Computed values

vdW-DF2 predicts that Zn2TiSnO6 [R3] (+1% uniaxial strain along [0001]) (remark: doubtful) has a hole effective mass (harmonic mean over directions) of 2.992 mₑ.